Calculated properties

An O atom (bonded to 1 In and 2 Ga; to 1 In, 2 Ga and 1 Zn without the defect; 2.83 Å from the defect) at an O vacancy (charge 0; the missing O was bonded to 1 In, 1 Ga and 1 Zn; nearest metals Zn at 1.6 Å, Ga at 1.9 Å, In at 1.9 Å, Ga at 2.6 Å and Ga at 3.0 Å) in amorphous InGaZnO4 was studied in HSE06 on r2SCAN geometries (remark: such values missed their lab check; a learned potential made the glass), where its quadrupole coupling C_Q of ¹⁷O equals 4.63 MHz.